First-principles data

Formula  Case  Functional  Remark  log10 of the reactive sticking coefficient at 300 °C
reaction Ru(Me-amd)2(CO)2* → Ru(Me-amd)2(CO)* + CO* on Ru(10-15) precovered with 10.6 B per nm²  1.69 nm² cell, Me-amd: N,N'-dimethylacetamidinate  harmonic transition-state theory on optB88-vdW//rev-vdW-DF2  the same calculation in rev-vdW-DF2 missed its lab check on clean surfaces' barriers; the barrier may be far too high, as the path may not begin at the reactant's lowest pose; the saddle has no imaginary mode on a rigid slab; the surface itself rearranges; the search may have missed a lower arrangement of the layer; may be too fast, as any rise to the separated fragments isn't counted  0.0